DFT results

[r2SCAN] Ca2AsH in P4/nmm: V/N = 19.9 Å³ per atom
[r2SCAN] monoclinic CaAu₂P in Cm: Au 5d electron count per atom (filled states) = 9.6, gold 5d band centre (filled states only, Fermi level at zero) = -5.06 eV, P 3p electron count per atom (filled states) = 4.2, phosphorus 3p band centre (filled states only, Fermi level at zero) = -4.45 eV